Simulation summary

Within r²SCAN, rhombohedral Rb2Ba(CO3)2 (space group R-3m) is found to have a heat of formation of -2.12 eV/atom.
tetragonal ordered Na0.25Li0.75NH2 (space group I-4) was studied in the RPA on the rivals' mixture (on r2SCAN's orbitals), where its energy above the mixture of competing phases (RPA) equals -1 meV per atom.